Within HSE06+D3(BJ), orthorhombic TiBr2I2 in Cmmm is found to have a calculated band gap of 1.20 eV.
rhombohedral RuAu2Br6 in R-3 was studied in DFT-HSE06, where its calculated band gap equals 0.00 eV.
Within DFT (LDA), tetragonal InNiCo2 in P4/mmm is found to have a calculated band gap of 0.00 eV.
TaCoGe2 in P4/nmm (on the lattice of HfCoGe2) was studied in DFT-PBEsol, where its calculated band gap equals 0.00 eV.
Within DFT-HSE06, YbBr2 in Pnnm (remark: 4f levels left out) is found to have a calculated band gap of 5.77 eV.
Within DFT (LDA), TiMo in C2/m is found to have a calculated band gap of 0.00 eV.
Within DFT-HSE06, monoclinic TiCuTlS3 in P21/m is found to have a calculated band gap of 1.19 eV.
Within OFR2, KNiRhCl6 in P-31m is found to have a calculated band gap of 0.00 eV.
Within DFT-HSE06, Ru3CoAgAl4 in Fmm2 (+1.2% biaxial strain in the (001) plane) is found to have a calculated band gap of 0.00 eV.
Within WC, rhombohedral Zn4S3Te in R3m (at 6 gigapascals) is found to have a calculated band gap of 0.44 eV.
hexagonal AlRhMg2 in P63/mmc was studied in DFT-HSE06, where its calculated band gap equals 0.00 eV.
monoclinic V2Sc2AsP3O16 in Cm (FM state) was studied in r2SCAN0, where its calculated band gap equals 4.71 eV.
Rh3GaC in Pm-3m was studied in AM05, where its calculated band gap equals 0.00 eV.
scheelite SrWO4 in I41/a (+1.5% uniaxial strain along [110]) was studied in DD-RSH-CAM, where its calculated band gap equals 7.76 eV.
Within DFT-r2SCAN, cubic WSb2 in Pa-3 is found to have a calculated band gap of 0.00 eV.
Within HLE17, monoclinic Hg2Cs2Te3 in C2/m is found to have a calculated band gap of 0.52 eV.
Within DFT-HSE06, orthorhombic silicon dioxide in P212121 (-1% (010) biaxial strain) is found to have a calculated band gap of 7.57 eV. As measured, unstrained SiO2 (quartz, P3121) has a band gap of 9.0 eV (approximate).
Within GW (G₀W₀@r2SCAN), Pb5Se4Te in P3m1 is found to have a calculated band gap of 1.18 eV.
Within DFT-HSE06, hexagonal Ni3Ta4 in P6/mmm is found to have a calculated band gap of 0.00 eV.
cubic AuSbAs in P213 (at 4 gigapascals) was studied in DFT-HSE06, where its calculated band gap equals 0.00 eV.
Within PBEsol+SOC, Na2MgH4 in I4/mmm is found to have a calculated band gap of 3.27 eV.
Within DFT-HSE06, trigonal Ni2TaP2 in P-3m1 is found to have a calculated band gap of 0.00 eV.
triclinic C6H8O4 in P1 (at 2 gigapascals) was studied in DD-r2SCANH, where its calculated band gap equals 6.65 eV.
Within optB88-vdW, Hf2Zr2Se7Te in Cm (+2% uniaxial strain along [001]) is found to have a calculated band gap of 0.00 eV.